formula & system & theory & remark & result \\
\hline
hydrogen-terminated (100) surface of Si0.5Ge0.5 in the 2×1 reconstruction, each dimer atom singly capped, following adsorption of 6.5 oxygen atoms per square nanometer & removal of one surface atom as SiH2(g), 1.23 nm² cell & r2SCAN+rVV10 & not checked against measurements; a rebuilt layer, which a real surface needn't reach; an upper bound; one random arrangement of the alloy & removal energy of the most easily removed site found, with surface species providing any ligands 4.82 eV \\
reaction CoCl2* + SiI3* → CoCl* + SiClI3* on the Co/Si-terminated CoSi2(110) surface & - & r2SCAN+rVV10//rev-vdW-DF2 & the same calculation in rev-vdW-DF2 missed its lab check; close to its periodic image, so may depend on the cell's size; only an estimate, as no saddle converged & activation barrier with respect to the separately adsorbed reactants 0.68 eV \\